First-principles data

hexagonal Ni2MnFe (P-6m2, hexagonal), 2:2 superlattice by DFT-PBEsol -> mean atomic volume 10.5 Å3/atom
trigonal ordered W0.5Mo0.5SeS (P3m1, trigonal), 4:4 superlattice by PBE+D3(BJ) -> ρ 7.497 g/cm^3, average nearest-neighbor distance ⟨d_NN⟩ 2.468 angstrom, unit-cell parameter a 3.212 angstrom, unit cell dimension c 24.88 angstrom, average nearest-neighbor distance around S (CN = 3) 2.417 angstrom, average nearest-neighbor distance around Se (CN = 3) 2.520 angstrom
tetragonal AgPtCuAl (P4/mmm, tetragonal), 1:1 superlattice by DFT (LDA) -> theoretical energy gap 0.00 eV
CdMgZn2Se2S2 (P3m1), 2 + 2 superlattice by MS2 -> theoretical energy gap 1.82 eV